## CaLaMnNbO6 in No. 7
hybrid DFT (HSE06) results
calculated E_g: 3.4 eV